Compound; Space group; Case; expt.; Theory; Remark; Result
CoPtPdZn; Pmm2, No. 25; -2% (100) biaxial strain; -; SevenNet-l3i5 (machine-learned potential); -; "ΔE vs. the undeformed cell 8.129 meV atom⁻¹; mean in-plane stress σ∥ (positive = tensile) -4.622 GPa"
Sn2Ge2SeTe3; Cm, No. 8; under uniaxial strain of +1.5% in the [001] direction, other dimensions fixed; -; PBE; doubtful: the gap is so narrow that the bands may be inverted; electron band mass 0.16 mₑ
Ge2CO2; I-4m2; +1% biaxial strain in the (001) plane, other dimensions held; -; PBE+D3(BJ); -; "lowest zone-center optical phonon frequency (negative if imaginary) 163.6 cm-1; average high-frequency dielectric constant 5.078"
alpha-cristobalite GeO2; P41212, No. 92; -1.2% (001) biaxial strain; unstrained GeO2 (rutile, P42/mnm): band gap 4.68 eV; HSE06@PBE; -; theoretical E_gap 5.31 eV